Within r²SCAN+rVV10, tetragonal FrKPo4 (P4/mmm, tetragonal) is found to have a states at Fermi level with spin-orbit coupling of 0.39 per eV per atom. orthorhombic Hf6Co5Ni intermetallic (Immm, orthorhombic) was studied in r2SCAN, where its states at Fermi level with spin-orbit coupling equals 0.52 per eV per atom and its cohesive energy with spin-orbit coupling equals 5.72 eV/atom. Within r2SCAN, rhombohedral MgPd6Au8 intermetallic (R-3, rhombohedral) is found to have a states at Fermi level with spin-orbit coupling of 0.29 per eV per atom. monoclinic Sc2W4Zn3C3 (scandium tungsten zinc carbide) (C2/c, monoclinic) was studied in r2SCAN, where its states at Fermi level with spin-orbit coupling equals 0.43 per eV per atom and its cohesive energy with spin-orbit coupling equals 5.75 eV/atom. Within r2SCAN, orthorhombic ordered Ta0.5Nb0.5MoB2 (Amm2, orthorhombic) is found to have a states at Fermi level with spin-orbit coupling of 0.38 per eV per atom. Within r2SCAN, Y3Zr7Ir4 (C2/m) is found to have a states at Fermi level with spin-orbit coupling of 0.83 per eV per atom and a cohesive energy with spin-orbit coupling of 6.12 eV/atom. KPu4S8 (C2/m) was studied in r²SCAN+rVV10, where its states at Fermi level with spin-orbit coupling equals 0.66 per eV per atom. Within r²SCAN+rVV10, monoclinic CsPuVS4 (cesium plutonium vanadium sulfide) (P2_1/m, monoclinic) is found to have a states at Fermi level with spin-orbit coupling of 0.35 per eV per atom.